Simulation summary

Within HISS, a nanosheet of LaTe2S is found to have a D(E) averaged from about 0.4 eV below to about 0.4 eV above E_F of 0.135 states/eV per atom.
Ni7Al3 [C2/m] was studied in HSE12s, where its D(E) averaged from about 0.4 eV below to about 0.4 eV above E_F equals 0.412 states/eV per atom.
Within r2SCAN, Hf4TaMo3Nb4 [I4mm] is found to have a D(E) averaged from about 0.4 eV below to about 0.4 eV above E_F of 1.184 states/eV per atom and an E_mix (ref. HfTaNb and HfMoNb, both P4/nmm) of 10.38 meV/atom.
The neutral Cl vacancy (VCl) (3-fold site) in K4W2OCl10 [I4/mmm] (supercell of 34 atoms) was studied in r²SCAN+SOC, where its D(E) averaged from about 0.4 eV below to about 0.4 eV above E_F equals 0.535 states/eV per atom.